DFT results

tetragonal manganese aluminum (MnAl) (No. 123), Ga-for-Al substitution, doped with 10% gallium | HSE06 hybrid DFT | electronic DOS in a window of about ±0.4 eV centered on the Fermi energy 0.392 states/eV per atom | spin polarization around the Fermi energy -38.10 % | net μ_spin per cell 36.58 μ_B | highest spin magnetic moment among all atomic sites 3.927 μ_B